- Tl2PbBe2F8 (R-3m, No. 166), (11-20) surface, against: GaAs: band alignment (HSE06, as a correction to r2SCAN+rVV10) (remark: the crystal distorts in a learned potential) barrier for electrons from GaAs by HSE06 1.44 eV, barrier for holes from GaAs by HSE06 2.77 eV, limiting barrier from GaAs by HSE06 1.44 eV
- NiZr(BO3)2 (R-3), (01-12) surface, against: GaAs: band alignment (HSE06, as a correction to r2SCAN+U) (remark: about 1.9 eV more on a face of like energy) barrier for electrons from GaAs by HSE06 0.34 eV
- PbTiO3 (Pbam, No. 55), (021) surface: band alignment (HSE06, as a correction to r2SCAN) (remark: about 0.3 eV more on a face of like energy; the crystal distorts in a learned potential) barrier for electrons from GaAs by HSE06 -0.03 eV, limiting barrier from GaAs by HSE06 at the most stable face -0.03 eV
- AgTa3O8 (Ibam, No. 72), (011) surface: band alignment (HSE06, as a correction to r2SCAN) (remark: about 1.1 eV more on a face of like energy) barrier for electrons from GaAs by HSE06 -0.49 eV, limiting barrier from GaAs by HSE06 at the most stable face -0.49 eV
- alpha-Gd2Mo3O12, (11-1) surface: band alignment (HSE06, as a correction to r2SCAN) (remark: about 0.7 eV more on a face of like energy) barrier for electrons from GaAs by HSE06 -0.93 eV, limiting barrier from GaAs by HSE06 at the most stable face -0.93 eV
- Hf3SnO8 (P-1, No. 2), (11-2) surface, against: GaAs: band alignment (HSE06, as a correction to r2SCAN) barrier for electrons from GaAs by HSE06 1.06 eV, barrier for holes from GaAs by HSE06 2.58 eV, limiting barrier from GaAs by HSE06 at the most stable face 1.06 eV
- Gd2WO6 (P2_12_12_1, No. 19), (120) surface: band alignment (HSE06, as a correction to r2SCAN) barrier for electrons from GaAs by HSE06 1.10 eV, barrier for holes from GaAs by HSE06 2.50 eV, limiting barrier from GaAs by HSE06 at the most stable face 1.10 eV